First-principles data

Calculations on the reaction in water in which HF, acting with H3PO4, cleaves the Si–O bond of a Si(OSiH3)3-OSiH3 cluster used to model SiO2 (associative mechanism, 3 additional explicit waters, preformed etchant complex at 1 mol/L) with ωB97M-V/C-PCM//B3LYP-D4 (remark: this method missed its lab check; the change with temperature is unreliable) yield a log10(k_Eyring/s⁻¹) per bond at 80 °C with 1 mol/L pre-associated etchant of -1.5 and a log10(k_Eyring/s⁻¹) per bond at 160 °C with 1 mol/L pre-associated etchant of -1.1.
Calculations on fluorite CoSi2 Σ9 (221)[1-10] symmetric tilt grain boundary with W replacing Si (2.36 at/nm² of solute) with r2SCAN + Landauer transport (remark: this method missed its lab check on pure metals' clean boundaries; the solute changed the boundary's structure; may not be converged) yield a solute contribution to the specific grain boundary resistance of 0.92 fΩ m², an AR of 2.91 fΩ m², a mean electron reflectance of 70.2 % and a Landauer conductance per unit area of 0.2417 ×10¹⁵ S/m².
Calculations on an O atom (neighbours Zn at 1.83 Å (which has 4 O), Ga at 1.83 Å (4 O), Zn at 1.92 Å (4 O); 2.37 Å from the defect) at an O vacancy with one H 2.6 Å away (charge -1; as H on metal; the missing O was bonded to 1 Ga and 3 Zn; the metals nearest to the vacant site are Ga at 1.5 Å, Zn at 1.7 Å, Zn at 1.8 Å, Zn at 3.0 Å and Ga at 3.3 Å) in amorphous In-Ga-Zn oxide (In:Ga:Zn = 1:3:2) with r2SCAN ΔSCF (remark: not checked against measurements; a learned potential made the glass; metals trap two of the electrons, and in HSE06 such forms are almost never as stable as charge +1; without the cell's charged background, about 0.2 eV higher per unit of positive charge) yield an O 1s BE shift vs. mean O BE of the defect-free film of -0.76 eV.
With optB88-vdW//rev-vdW-DF2, we obtain for the elementary step cyclo[C(CH3)CH2CH2CH2CH2]* → cyclo[C(CH3)CH2CH2CH2CH]* + H* on Si-terminated HfSi (210), axes b < c < a (remark: not checked against measurements) a reaction energy E_rxn, non-interacting separate adsorbates of -0.03 eV.
With rev-vdW-DF2, we obtain for a cluster of 3 tin atoms on a bare (10-10)-oriented wurtzite ZnO substrate (adsorbed without reacting with the surface) (remark: the same calculation in r2SCAN+rVV10 missed its lab check) an energy of the heaped or upright form relative to the flat-lying form of 1.48 eV.
Calculations on gaseous Ta(NtBu)(NEtMe)2 (name: (tert-butylimido)bis(ethylmethylamido)tantalum) with binary-encounter-Bethe (BEB) theory on G0W0 levels//ωB97X-D3(BJ) (remark: not checked against measurements) yield a σ_ion (total, electron impact, 8 eV) of 0.326 Å², a σ_ion (total, electron impact, 10 eV) of 1.77 Å², a σ_ion (total, electron impact, 12 eV) of 3.59 Å², a σ_ion (total, electron impact, 15 eV) of 8.28 Å², a σ_ion (total, electron impact, 20 eV) of 18.0 Å² and a σ_ion (total, electron impact, 30 eV) of 31.6 Å².
With r2SCAN, we obtain for O diffusion along the Σ11 (332)[1-10] symmetric tilt grain boundary in bcc Mo (remark: this method missed its lab check) an O interstitial migration barrier along [1-10] of 1.91 eV and an O interstitial migration barrier along [11-3] of 1.29 eV.
Calculations on Si-H bond cleavage in SiH(SiH3)2-H (Si cluster model) by aqueous HF (1 additional explicit water molecule(s), etchant 1 mol/L, direct mechanism without adduct) with DLPNO-CCSD(T)/CBS//B3LYP-D4 plus ωB97M-V/SMD solvation (remark: this method missed its lab check) yield a ΔG‡(25 °C, largest rise from reactants or any earlier minimum) of 160.1 kJ/mol and a base-10 logarithm of the per-bond Eyring rate in s⁻¹ at 25 °C and an etchant concentration of 1 mol L⁻¹ of -15.3.